DFT results

At the HSE06 level, Nb<sub>3</sub>Te [Pm-3n] (r²SCAN geometry) shows a Fermi velocity averaged over the Fermi surface of 6.28 ×10⁵ m/s.

At the rev-vdW-DF2//r²SCAN+rVV10 level, BH<sub>3</sub> adsorbed on the clean m-ZrO<sub>2</sub>(-111) surface (undissociated, 0.75 molecules/nm²) (remark: not checked against measurements) shows an adsorption energy with respect to 1/2 B<sub>2</sub>H<sub>6</sub>(g) of -1.18 eV.